DFT results

compound  case  theory  remark  quadrupole coupling C_Q of ¹⁷O [MHz]
amorphous InGaZnO4  O atom (bonded to 2 Ga and 1 Zn; 3.32 Å from the defect) at an O vacancy holding one H (charge -1; as H on metal; the missing O was bonded to 1 In and 2 Zn; nearest metals Zn at 1.9 Å, In at 2.2 Å, Zn at 2.4 Å, Ga at 3.0 Å and Zn at 3.5 Å)  LAK on r2SCAN geometries  such values missed their lab check; a learned potential made the glass; metals trap two of the electrons, and in HSE06 such forms are almost never as stable as charge +1  5.66